Calculated properties

Calculations on an ordered monolayer of the carboxylic acid C12H25NO2 (R-COOH → RCOO* + ½ H2, R = 11-aminoundecyl) on pristine Cu(111) (5.21 molecules per square nanometre, with 2 in the computational cell) with rev-vdW-DF2 (remark: not checked against measurements) yield a ΔE_rxn per molecule (vs uncoated surface + gas, negative if favourable) of -1.51 eV, a SAM formation energy per area vs the unfunctionalized surface and gas-phase precursor (favorable when negative) of -7.9 eV/nm² and a work function of the surface without the monolayer of 5.07 eV.
Calculations on an ordered monolayer of the carboxylic acid C3H6O2 (R-COOH → RCOO* + ½ H2, R = ethyl) on pristine Co(0001) (3.81 molecules per square nanometre, with 1 in the computational cell) with rev-vdW-DF2 (remark: not checked against measurements) yield a ΔE_rxn per molecule (vs uncoated surface + gas, negative if favourable) of -1.13 eV, a SAM formation energy per area vs the unfunctionalized surface and gas-phase precursor (favorable when negative) of -4.3 eV/nm² and a work function of the surface without the monolayer of 5.23 eV.
Calculations on an ordered monolayer of the phosphonic acid C8H19O3P (R-PO(OH)2 → RPO3* + H2, R = octyl) on bare TiN(100) (3.2 molecules per nm², 2 per cell) with BEEF-vdW on rev-vdW-DF2 geometries (remark: not checked against measurements) yield a ΔE_rxn per molecule (vs uncoated surface + gas, negative if favourable) of -3.27 eV and a work function of the surface without the monolayer of 3.15 eV.
Calculations on an ordered monolayer of the carboxylic acid C3H6O2 (R-COOH → RCOO* + ½ H2, R = ethyl) on pristine Mo(110) (4.09 molecules per square nanometre, with 2 in the computational cell) with optB88-vdW on rev-vdW-DF2 geometries (remark: not checked against measurements; a carboxylate has bent over, and binds through its carbon too) yield a ΔE_rxn per molecule (vs uncoated surface + gas, negative if favourable) of -2.47 eV.
With optB88-vdW on rev-vdW-DF2 geometries, we obtain for an ordered monolayer of the carboxylic acid C12H24O3 (R-COOH → RCOO* + H*, R = 11-hydroxyundecyl, H* on a surface anion) on bare α-Al2O3(0001) (2.56 molecules per nm², 1 per cell) (remark: not checked against measurements) a ΔE_rxn per molecule (vs uncoated surface + gas, negative if favourable) of -3.60 eV.
Calculations on an ordered monolayer of the phosphonic acid C18H39O3P (R-PO(OH)2 → RPO3H* + H*, R = octadecyl, H* on a surface anion) on clean Cu2O(111) (4.84 molecules per square nanometre, with 3 in the computational cell) with BEEF-vdW on rev-vdW-DF2 geometries (remark: not checked against measurements; a non-stoichiometric surface may be more stable; not every molecule is bonded to the surface; protons moved, so the layer isn't quite the equation's product; includes a rearrangement of the surface) yield a ΔE_rxn per molecule (vs uncoated surface + gas, negative if favourable) of -2.62 eV.
With rev-vdW-DF2, we obtain for an ordered monolayer of the phosphonic acid C11H25O4P (R-PO(OH)2 → RPO3H* + H*, R = 11-hydroxyundecyl, H* on a surface anion) on bare (101)-oriented anatase TiO2 substrate (2.58 molecules per square nanometre, with 1 in the computational cell) (remark: not checked against measurements) a ΔE_rxn per molecule (vs uncoated surface + gas, negative if favourable) of -3.10 eV and a SAM formation energy per area vs the unfunctionalized surface and gas-phase precursor (favorable when negative) of -8.0 eV/nm².
With BEEF-vdW on rev-vdW-DF2 geometries, we obtain for an ordered monolayer of the phosphonic acid C8H19O3P (R-PO(OH)2 → RPO3* + H2, R = octyl) on pristine Ru(0001) (4.54 molecules per square nanometre, with 2 in the computational cell) (remark: not checked against measurements) a ΔE_rxn per molecule (vs uncoated surface + gas, negative if favourable) of -1.79 eV and a work function of the surface without the monolayer of 5.23 eV.
With r2SCAN+rVV10 on rev-vdW-DF2 geometries, we obtain for an ordered monolayer of the phosphonic acid C11H25O3P (R-PO(OH)2 → RPO3H* + ½ H2, R = undecyl) on bare W(110) (4.04 molecules per nm², 2 per cell) (remark: not checked against measurements) a ΔE_rxn per molecule (vs uncoated surface + gas, negative if favourable) of -3.77 eV and a work function of the surface without the monolayer of 5.02 eV.
Calculations on an ordered monolayer of the thiol C8H18S (R-SH → RS* + H*, R = octyl, H* on a surface anion) on bare m-HfO2(001) surface (2.53 molecules per square nanometre, with 2 in the computational cell) with r2SCAN+rVV10 on rev-vdW-DF2 geometries (remark: not checked against measurements; includes a rearrangement of the surface) yield a ΔE_rxn per molecule (vs uncoated surface + gas, negative if favourable) of -2.43 eV.
Calculations on an ordered monolayer of the silanetriol C11H26O3Si (O-H* + R-Si(OH)3 → O-Si(OH)2R* + H2O, R = undecyl) on α-quartz SiO2(0001) with 9.7 geminal silanols per nm² (3.25 molecules per nm², 2 per cell) with rev-vdW-DF2 (remark: not checked against measurements; the silanes aren't cross-linked; includes a rearrangement of the surface) yield a ΔE_rxn per molecule (vs uncoated surface + gas, negative if favourable) of -1.20 eV and a SAM formation energy per area vs the unfunctionalized surface and gas-phase precursor (favorable when negative) of -3.9 eV/nm².
Calculations on an ordered monolayer of the thiol C18H38S (R-SH → RS* + ½ H2, R = octadecyl) on pristine Ir(111) (5.24 molecules per square nanometre, with 1 in the computational cell) with rev-vdW-DF2 (remark: not checked against measurements; a thicker slab probably binds a little more strongly) yield a ΔE_rxn per molecule (vs uncoated surface + gas, negative if favourable) of -2.96 eV and a SAM formation energy per area vs the unfunctionalized surface and gas-phase precursor (favorable when negative) of -15.5 eV/nm².
Calculations on an ordered monolayer of the thiol C12H10S (R-SH → RS* + ½ H2, R = biphenyl-4-yl) on pristine Au(111) (3.92 molecules per square nanometre, with 2 in the computational cell) with r2SCAN+rVV10 on rev-vdW-DF2 geometries (remark: not checked against measurements; without the metal adatoms that real thiolates bind; without the herringbone reconstruction) yield a ΔE_rxn per molecule (vs uncoated surface + gas, negative if favourable) of -1.31 eV.
With BEEF-vdW on rev-vdW-DF2 geometries, we obtain for an ordered monolayer of the amine C4H11N (R-NH2 → RNH2*, R = butyl) on bare m-WO3(001) surface (1.84 molecules per square nanometre, with 1 in the computational cell) (remark: not checked against measurements) a ΔE_rxn per molecule (vs uncoated surface + gas, negative if favourable) of -1.29 eV.
With optB88-vdW on rev-vdW-DF2 geometries, we obtain for an ordered monolayer of the thiol C8H18S (R-SH → RS* + H*, R = octyl, H* on a surface anion) on bare rutile SnO2(110) (2.33 molecules per nm², 1 per cell) (remark: not checked against measurements; sensitive to the slab's thickness) a ΔE_rxn per molecule (vs uncoated surface + gas, negative if favourable) of -2.84 eV.